With PBE0-D3(BJ)//ωB97X-D3(BJ), we obtain for the gas-phase reaction Si(CH3)3(NHSi(CH3)3) + Si(OH)(OSiH3)3 → Si(CH3)3(OSi(OSiH3)3) + Si(CH3)3(NH2) (second reactant: a molecular model of a lone silanol; surface modeled: silica) (remark: not checked against measurements) a Δ_rH(298 K) of -58.9 kJ/mol.
With r²SCAN with semicore states, we obtain for an O atom (bonded to 2 Ga and 1 Zn at 1.84 to 1.98 Å) in non-crystalline Ga-Zn oxide of metal composition Ga:Zn = 1:1 (defect-free, quenched sample 2) (remark: such values missed their lab check; a learned potential made the glass) a nuclear quadrupole coupling constant C_Q of ¹⁷O of 4.51 MHz.
Calculations on SiH2CH3* → SiHCH3* + H* on Mo(110) with r²SCAN+rVV10//rev-vdW-DF2 (remark: the same calculation in rev-vdW-DF2 missed its lab check) yield an E_TS − E_IS, with the adsorbed reactant as initial state of 0.06 eV.
With rev-vdW-DF2, we obtain for F in place of one Si atom in the top plane of the Si/Ti-terminated C54-TiSi2(131) surface (axes a < b < c, F relaxes off the site) (remark: this method missed its lab check on pure metals) a F-for-Si substitutional energy with μ(F) = E(HF, gas) − ½E(H2, gas) and μ(Si) = E(solid Si) per atom of -1.54 eV and an E_seg (vs. equivalent site 4.6 Å deep, negative when this site is preferred) of -3.44 eV.
With binary-encounter-Bethe (BEB) theory on Hartree-Fock orbitals with an ωB97M-V threshold, we obtain for gaseous RhH(CO)2 (name: dicarbonylhydridorhodium) (remark: not checked against measurements; Hartree-Fock's electronic state may differ from DFT's) a 70 eV total electron ionisation (EI) cross-section of 11.1 Å², a 100 eV total electron ionisation (EI) cross-section of 11.2 Å², a 200 eV total electron ionisation (EI) cross-section of 9.50 Å², a 500 eV total electron ionisation (EI) cross-section of 5.90 Å² and a 1000 eV total electron ionisation (EI) cross-section of 3.66 Å².
Calculations on an isolated pair of neutral P and Ba atoms (lowest electronic state found, head-on collision, by centre-of-mass energy) with scalar-relativistic ωB97M-V (remark: not checked against measurements) yield a closest-approach distance at 1000 eV of 0.575 Å and a closest-approach distance at 3000 eV of 0.387 Å.
Calculations on InGaZnO4 (R3m) with Hf on 11.1% of the Zn sites (1.4×10²¹ cm⁻³) (crystal with Ga and Zn in separate layers, periodic array of neutral dopants, at the undoped r2SCAN lattice, no spin-orbit coupling) with r²SCAN (remark: the same calculation in HSE06 missed its lab check) yield an electron optical mass parallel to c for the rigid-band host at equal carrier concentration of 1.01 mₑ and a m_opt,⊥c (undoped host, RBA, matched electron concentration) of 0.540 mₑ.
Calculations on the reaction Si-O + H2O → Si-OH + H-O of one molecule with one Si-O bond in non-crystalline Si4O5N2 (at one 1.62 Å bond picked as typical, with the attacked Si bonded to 3 O and 1 N, and the leaving O to 2 Si at an angle of 124° to the bond) with r²SCAN+rVV10 (remark: a learned potential made the glass; rough, as the saddle's unstable mode wasn't resolved; the attacked bond doesn't fully break; a higher saddle may lie on the way) yield a change in zero-point energy from the isolated gas molecule and empty glass to the transition state of 0.07 eV.